DFT results

Crystal  Symmetry  Case  Functional  Result
NaScZn4N4  P2/m  (100) surface, 17.3 Å film  r²SCAN+D3(BJ)  ionization energy 3.75 eV
rhombohedral zirconium nitride chloride  R-3m  -  PBE+D3(BJ)  electron effective mass m* 0.85 mₑ
monoclinic InGaAl2Sb2As2  Pm  -  DFT-PBEsol  longitudinal acoustic velocity (polycrystalline average) 4.467 km s⁻¹; transverse elastic wave velocity in the polycrystal 2.481 km s⁻¹; Θ_D (elastic) 273.8 K
trigonal Pd2In3(10-10) slab  P-3m1  12.0 Å thick film  DFT-PBE  workfunction 4.34 eV